Calculated properties

DFT-r2SCAN predicts that C in an interstitial position in Pd5B in P21/c, No. 14 has a binding energy of a single interstitial C atom of -1.65 eV, a partial atomic volume of a single added C atom of 8.2 Å³ and a M_tot(host cell + one C atom) − M_tot(host cell) of 0.00 μ_B.

DFT-r2SCAN predicts that C in an interstitial position in Ca2Pd9As3 in C2/c, No. 15 has a binding energy of a single interstitial C atom of -2.42 eV, a partial atomic volume of a single added C atom of 8.1 Å³ and a M_tot(host cell + one C atom) − M_tot(host cell) of 0.00 μ_B.

DFT-r2SCAN gives C in an interstitial position in BaMg8Al4 in I4/mmm, No. 139 (remark: sensitive to the k-mesh) a binding energy of a single interstitial C atom of -1.61 eV.

DFT-PBEsol gives C in an interstitial position in MnP-type IrSi a binding energy of a single interstitial C atom of -2.25 eV, a partial atomic volume of a single added C atom of 13.0 Å³ and a M_tot(host cell + one C atom) − M_tot(host cell) of 0.00 μ_B.

r2SCAN+rVV10 gives C in an interstitial position in HgSn3SbP in P21/m, No. 11 a binding energy of a single interstitial C atom of -2.24 eV, a partial atomic volume of a single added C atom of -7.1 Å³ and a M_tot(host cell + one C atom) − M_tot(host cell) of 0.00 μ_B.

DFT-r2SCAN predicts that interstitial C in In2Mo3O12 in Pbcn has a binding energy of a single interstitial C atom of -3.42 eV, a partial atomic volume of a single added C atom of -29.9 Å³ and a M_tot(host cell + one C atom) − M_tot(host cell) of 2 μ_B.

DFT-r2SCAN gives C in an interstitial position in PtS-type PtO a binding energy of a single interstitial C atom of -2.26 eV, a partial atomic volume of a single added C atom of 14.1 Å³ and a M_tot(host cell + one C atom) − M_tot(host cell) of 0.00 μ_B.

DFT-r2SCAN predicts that C in an interstitial position in GeSi7 in P-43m, No. 215 has a binding energy of a single interstitial C atom of -3.37 eV, a partial atomic volume of a single added C atom of 9.2 Å³ and a M_tot(host cell + one C atom) − M_tot(host cell) of 0.00 μ_B.